Crystal	Symmetry	Functional	Lowest optical phonon at the zone centre (negative if imaginary) [cm⁻¹]	Mean lattice thermal conductivity at 300 K [W/(m K)]	Mean lattice thermal conductivity at 300 K with a single isotope of each element [W/(m K)]
Cd3ZnSeTe3	Pmm2, orthorhombic	PET-OMAD-S (machine-learned potential)	34.64	4.701	4.769